Calculated properties

- K2SrCeSe4 in P2/m: r2SCAN+rVV10 shifted to the HSE06 gap n(589 nm) at 37° from c 2.34, refractive index for 589 nm light polarised parallel to the b-axis 2.81, refractive index at 589 nm for light polarized at 19° to a 2.85
- Tl₅Br₂F₃ in #12: r2SCAN+rVV10 me* (16° from c*) 0.55 m0, me* along b 0.75 m0, electron effective mass at 16° from the a axis 0.87 m0
- TiMnGa in #194: DFT (r2SCAN) avg. Bader charge (Ti) 1.10 e, avg. Bader charge (Mn) -0.16 e, avg. Bader charge (Ga) -0.94 e
- Rh₂Zn₁₃ in #2: DFT (r2SCAN) density of states at the Fermi level 0.28 per eV per atom
- NaNpF6 in Fm-3m: r2SCAN+U shortest Np–F distance 2.07 Å, shortest Na–F distance 2.28 Å
- CoPd3 in P4/mmm: DFT (r2SCAN) EFG Vzz (Co) -4.89 ×10²¹ V/m², cobalt electric field gradient (EFG) asymmetry parameter 0.00, absolute value of the nuclear quadrupole coupling constant of cobalt 49.7 MHz, frequency of the uppermost Co NQR line 10.6 MHz
- Mg₂RuGe in #194: DFT (r2SCAN) 4d-projected local density of states at the Fermi level per eV per ruthenium atom 0.91, 4s-projected local density of states at the Fermi level per eV per germanium atom 0.046, 4p-projected local density of states at the Fermi level per eV per germanium atom 0.60
- TiVAg in #139: DFT (r2SCAN) L* 82, a* coordinate in CIELAB color space -2, yellowness (b*) 0.00, C* value in CIELAB color space 2